Computed values

Formula, Symmetry, Case, Functional, Result
ZnBaGe2O6, #148, lattice parameters set to SrZnGe2O6 values, mTASK, theoretical E_g 5.32 eV
Ni5Pd, #189, -, PBEsol, cell volume per atom 11.2 Å³/atom